- YZrIr2Al (space group I-4m2), uniaxial strain ∥ [001]: -1.2%: PET-OMat-S (machine-learned potential) (remark: without LO-TO splitting) ω_max(Γ) 327 cm⁻¹